First-principles data

Compound; Case; Theory; Remark; ²⁹Si isotropic hyperfine coupling constant [MHz]; Anisotropic ²⁹Si hyperfine constant b (A∥ = a + 2b) [MHz]
β-silicon nitride; C–P complex (C(N)–P(Si)), charge +1, spin 1/2, on the N site with 3 Si at a mean 1.73 Å, about Cs symmetry, nucleus: Si with 4 N at 1.73 to 1.75 Å, 3.4 Å from the atom with the most spin, mean of 2 alike; r2SCAN on HSE06 geometries; the isotropic part lacks core polarization; 2.58; -0.50